## Ca4GeSe5 (I4, no. 79), neutral Ge-on-Ca antisite defect, 30-atom cell
vdW-DF3-opt2 results
calculated largest energy gap near the Fermi level: 2.098 eV
calculated energy separation between the highest filled and lowest empty states: 2.098 eV